First-principles data

tetragonal Ba3HfTi2O9 (P4/mmm) was studied in MACE-MPA-0 (machine-learned potential), where its V/N equals 13.7 Å^3/atom.
An atomically thin sheet of WMoSeTe3 was studied in HSE, where its calculated lowest direct bandgap equals 1.640 eV.
Within PET-OMAD-S (machine-learned potential), orthorhombic Ti4SiAl3 (Cmmm) is found to have a shear modulus (VRH average) of 64.92 GPa, an E_Hill of 164.4 GPa, a polycrystalline Poisson's ratio ν (Hill average) of 0.266, a polycrystalline P-wave velocity of 7.058 km s⁻¹, a polycrystalline transverse sound velocity of 3.985 km s⁻¹ and a Debye temperature ΘD from the average sound velocity of 532.0 K.
Within PET-OMat-S (machine-learned potential), tetragonal Li5InP (P4/mmm) is found to have a bulk modulus K of 25 GPa.